{"formula": "C₉H₃BCl₄F₂N₂", "sg": "P1̄, triclinic", "xc": "r²SCAN+rVV10", "2p-projected electron count per N site in the occupied bands": 3.5, "VBM-referenced center of mass of the occupied N 2p partial DOS [eV]": -6.06, "3p-projected electron count per Cl site in the occupied bands": 5.0, "VBM-referenced center of mass of the occupied Cl 3p partial DOS [eV]": -3.85, "2p-projected electron count per F site in the occupied bands": 5.5, "VBM-referenced center of mass of the occupied F 2p partial DOS [eV]": -4.89}
{"formula": "C₁₃H₁₀BrClN₂PdS", "sg": "P1̄, triclinic", "xc": "r²SCAN+rVV10", "2p-projected electron count per C site in the occupied bands": 2.8, "VBM-referenced center of mass of the occupied C 2p partial DOS [eV]": -4.99, "3p-projected electron count per S site in the occupied bands": 3.9, "VBM-referenced center of mass of the occupied S 3p partial DOS [eV]": -3.72, "4p-projected electron count per Br site in the occupied bands": 5.5, "VBM-referenced center of mass of the occupied Br 4p partial DOS [eV]": -1.44}
{"formula": "PbAs₄Te₇", "sg": "P3̄m1, trigonal", "xc": "r²SCAN+rVV10", "4p-projected electron count per As site in the occupied bands": 3.0, "VBM-referenced center of mass of the occupied As 4p partial DOS [eV]": -4.12, "5s-projected electron count per Te site in the occupied bands": 1.9, "VBM-referenced center of mass of the occupied Te 5s partial DOS [eV]": -11.08, "5p-projected electron count per Te site in the occupied bands": 4.1, "VBM-referenced center of mass of the occupied Te 5p partial DOS [eV]": -2.67}
{"formula": "Ba3Zn2In2Sn4", "sg": "P-3m1", "xc": "DFT (r2SCAN)", "5p-projected electron count per In site in the occupied bands": 1.9, "indium 5p band centre (filled states only, Fermi level at zero) [eV]": -3.61, "5s-projected electron count per Sn site in the occupied bands": 1.6, "tin 5s band centre (filled states only, Fermi level at zero) [eV]": -7.25, "5p-projected electron count per Sn site in the occupied bands": 3.7, "tin 5p band centre (filled states only, Fermi level at zero) [eV]": -2.02}
{"formula": "Ti6InGa", "sg": "Pm-3", "xc": "DFT (r2SCAN)", "3d-projected electron count per Ti site in the occupied bands": 2.9, "titanium 3d band centre (filled states only, Fermi level at zero) [eV]": -1.28, "5s-projected electron count per In site in the occupied bands": 1.2, "indium 5s band centre (filled states only, Fermi level at zero) [eV]": -6.57, "5p-projected electron count per In site in the occupied bands": 2.8, "indium 5p band centre (filled states only, Fermi level at zero) [eV]": -2.55}
{"formula": "intermetallic HfAu₄", "sg": "I4/m, tetragonal", "xc": "DFT (r2SCAN)", "5d-projected electron count per Hf site in the occupied bands": 3.2, "hafnium 5d band centre (filled states only, Fermi level at zero) [eV]": -3.84, "5d-projected electron count per Au site in the occupied bands": 9.6, "gold 5d band centre (filled states only, Fermi level at zero) [eV]": -5.52}
{"formula": "intermetallic LaHfSn₃", "sg": "P6₃/mmc, hexagonal", "xc": "DFT (r2SCAN)", "5d-projected electron count per La site in the occupied bands": 2.0, "lanthanum 5d band centre (filled states only, Fermi level at zero) [eV]": -2.58, "4f-projected electron count per La site in the occupied bands": 0.2, "lanthanum 4f band centre (filled states only, Fermi level at zero) [eV]": -1.27, "5d-projected electron count per Hf site in the occupied bands": 3.3, "hafnium 5d band centre (filled states only, Fermi level at zero) [eV]": -2.20}
{"formula": "Rb3KZn2Sn2", "sg": "Pm", "xc": "DFT (r2SCAN)", "5s-projected electron count per Sn site in the occupied bands": 1.7, "VBM-referenced center of mass of the occupied Sn 5s partial DOS [eV]": -6.52, "5p-projected electron count per Sn site in the occupied bands": 4.0, "VBM-referenced center of mass of the occupied Sn 5p partial DOS [eV]": -1.15}
{"formula": "intermetallic LaNiPtSn₂", "sg": "P4/nmm, tetragonal", "xc": "DFT (r2SCAN)", "5d-projected electron count per Pt site in the occupied bands": 9.1, "platinum 5d band centre (filled states only, Fermi level at zero) [eV]": -3.31, "5s-projected electron count per Sn site in the occupied bands": 1.4, "tin 5s band centre (filled states only, Fermi level at zero) [eV]": -7.80, "5p-projected electron count per Sn site in the occupied bands": 2.8, "tin 5p band centre (filled states only, Fermi level at zero) [eV]": -3.09}
{"formula": "EuCdO₂H₂Cl₂", "sg": "P3m1, trigonal", "xc": "DFT (r2SCAN)", "2p-projected electron count per O site in the occupied bands": 5.0, "oxygen 2p band centre (filled states only, Fermi level at zero) [eV]": -6.27, "1s-projected electron count per H site in the occupied bands": 0.3, "hydrogen 1s band centre (filled states only, Fermi level at zero) [eV]": -8.78, "3p-projected electron count per Cl site in the occupied bands": 5.6, "chlorine 3p band centre (filled states only, Fermi level at zero) [eV]": -5.33}
{"formula": "Y2PtAu3Ga4", "sg": "P-4m2", "xc": "DFT (r2SCAN)", "4s-projected electron count per Ga site in the occupied bands": 1.2, "gallium 4s band centre (filled states only, Fermi level at zero) [eV]": -7.04, "4p-projected electron count per Ga site in the occupied bands": 2.4, "gallium 4p band centre (filled states only, Fermi level at zero) [eV]": -3.51}
{"formula": "niobium dioxide (NbO₂)", "sg": "P1̄, triclinic", "xc": "DFT (r2SCAN)", "4d-projected electron count per Nb site in the occupied bands": 2.9, "niobium 4d band centre (filled states only, Fermi level at zero) [eV]": -5.52, "2p-projected electron count per O site in the occupied bands": 4.8, "oxygen 2p band centre (filled states only, Fermi level at zero) [eV]": -6.00}